DFT results

tetragonal La$_{3}$Al (space group I4/mmm) by DFT (PBEsol) -> E$_{form}$ -0.19 eV atom⁻¹
Ba2SiSe5 (space group Cm) by HISS -> calculated band-gap energy 2.24 eV
orthorhombic Rb$_{2}$PdO$_{2}$ (space group Cmc2$_{1}$) by DFT (PBEsol) -> E$_{form}$ -1.01 eV atom⁻¹
hexagonal ordered AgIn$_{0.5}$Ga$_{0.5}$O$_{2}$ (space group P$\bar{6}$m2) by DFT (r2SCAN) (remark: doubtful) -> hole eff. mass (directional harmonic avg.) 1.291 m_e
orthorhombic ordered Cd$_{0.25}$Hg$_{0.75}$S$_{0.75}$Te$_{0.25}$ (space group Pmn2$_{1}$) by PET-OMat-S+D3(BJ) (machine-learned potential) -> E$_{form}$ -0.26 eV atom⁻¹
triclinic Cd$_{4}$Zn$_{2}$Se$_{2}$Te$_{3}$S (space group P1), +2% biaxial strain in the (100) plane, other dimensions held by MACE-MPA-0 (machine-learned potential) -> E$_{strained}$ − E$_{unstrained}$ 7.116 meV atom⁻¹, mean biaxial stress (tension positive) 1.808 GPa
tetragonal ordered Cd$_{0.2}$Hg$_{0.4}$Zn$_{0.4}$Se (space group I$\bar{4}$m2) by DFT (PBEsol) -> cell volume per atom 26.0 Å3/atom
monoclinic ordered PbZr$_{0.5}$Ti$_{0.5}$O$_{3}$ (space group Cm) by SCAN (remark: doubtful: it includes the strain energy of another functional's geometry) -> E$_{form}$ -2.65 eV atom⁻¹
CaCO3 (space group Imm2) by rSCAN (remark: doubtful: it includes the strain energy of another functional's geometry) -> E$_{form}$ -2.42 eV atom⁻¹ [experimental value: CaCO3 (calcite, R-3c): formation enthalpy -1206.9 kJ/mol (298 K)]
monoclinic ordered Cs$_{0.5}$Rb$_{0.5}$HS (space group Pm) by DFT (PBEsol) -> min. optical phonon freq. at Γ (imag. as negative) 16.46 cm⁻¹
cubic ZrN, +4.5% shear strain between [001] and [110] by AM05 -> min. optical phonon freq. at Γ (imag. as negative) 490.6 cm⁻¹
BeO (space group P42/mnm), +4.5% uniaxial strain along [100] by HSE06+BSE -> lowest direct exciton binding energy 0.673 eV, excitation energy of the lowest-lying bright excitonic state 8.262 eV, index of refraction at 589 nm (excitons included) 1.758 [experimental value: unstrained BeO (hexagonal, P63mc): refractive index 1.719 (293 K); unstrained BeO (wurtzite, P63mc): exciton binding energy 175 meV]
monoclinic SrAsH (space group P2$_{1}$/m), +1.6% biaxial strain in the (010) plane by hybrid DFT (HSE06) (remark: without LO-TO splitting) -> highest-frequency Γ mode without LO–TO splitting 2005 cm⁻¹
cubic Sr$_{2}$Ge (space group Fm$\bar{3}$m) by WC (remark: doubtful: the gap is so narrow that the bands may be inverted) -> CBM effective mass 0.51 m_e
CoPt2Sn (space group P4/mmm), on the lattice of RhPt2Sn by DFT-LDA -> DOS near E$_{F}$ (about ±0.2 eV) 0.861 states/eV per atom, Fermi-surface average of v$_{F}$ 1.860 10⁵ m/s, spin polarization near the Fermi level -59.23 %, highest spin magnetic moment among all atomic sites 0.924 μ_B
CaTiIr (space group P4/nmm) by DFT (PBEsol) -> calculated band-gap energy 0.00 eV
trigonal NbMoSeTe$_{3}$ (space group P3m1) by rVV10 -> C$_{33}$ 46.00 GPa, C$_{44}$ 10.54 GPa, highest spin magnetic moment among all atomic sites 0.348 μ_B, Hill-averaged Poisson ratio 0.265
tetragonal SrAg$_{2}$S$_{2}$ (space group I4$_{1}$/amd) by DFT (r2SCAN) -> cell volume per atom 23.9 Å3/atom
tetragonal LiRh$_{2}$NiC (space group P4/mmm), on the lattice of MgRh2NiC by DFT (r2SCAN) -> net magnetization 0.15 μB/atom
tetragonal Nb$_{4}$CN$_{2}$ (space group I$\bar{4}$m2) by hybrid DFT (HSE06) -> calculated band-gap energy 0.00 eV
trigonal Sn$_{3}$Se$_{4}$Te$_{2}$ (space group P3m1) by rVV10 -> cell volume per atom 28.9 Å3/atom
cubic V$_{6}$RhSi (space group Pm$\bar{3}$) by PET-OMat-S (machine-learned potential) -> E$_{form}$ -0.40 eV atom⁻¹
rhombohedral NiZrO$_{3}$ (space group R$\bar{3}$), +0.5% biaxial strain in the (10-10) plane by MACE-MPA-0 (machine-learned potential) (remark: without LO-TO splitting) -> highest-frequency Γ mode without LO–TO splitting 618 cm⁻¹
Nb6C3N (space group R3) by DFT (PBEsol) -> DOS near E$_{F}$ (about ±0.2 eV) 0.535 states/eV per atom, G$_{H}$ 126.5 GPa, VRH-averaged elastic modulus E 329.6 GPa, C$_{11}$ 454.9 GPa, C$_{12}$ 169.3 GPa, C$_{13}$ 205.7 GPa
trigonal CsRbLiAlH$_{6}$ (space group P3m1) by WC -> CBM effective mass 0.44 m_e
tetragonal ScGeO (space group P4/nmm) by DFT (PBEsol) (remark: doubtful) -> DOS near E$_{F}$ (about ±0.2 eV) 0.373 states/eV per atom
Na3VO8 (space group I-42m) by DFT (r2SCAN) -> E$_{form}$ -1.36 eV atom⁻¹
orthorhombic Nb$_{5}$Pt (space group Cmmm) by hybrid DFT (HSE06) (remark: without LO-TO splitting) -> highest-frequency Γ mode without LO–TO splitting 246 cm⁻¹
tetragonal Ta$_{2}$Al (space group I4/mmm) by HSEsol+SOC -> calculated band-gap energy 0.00 eV [experimental value: Ta2Al (P42/mnm): band gap 0 eV (metallic, no gap)]
orthorhombic SnTe (space group Pnma), -1% biaxial strain in the (100) plane by HISS+SOC -> calculated band-gap energy 0.28 eV [experimental value: unstrained SnTe (NaCl type, Fm-3m): band gap 0.3 eV]
Sn3GeS8 (space group P1) by DFT (PBEsol) -> total (electronic + ionic) dielectric constant 10.3
tetragonal MgTa$_{2}$Zr (space group P4mm) by sX-LDA -> calculated band-gap energy 0.00 eV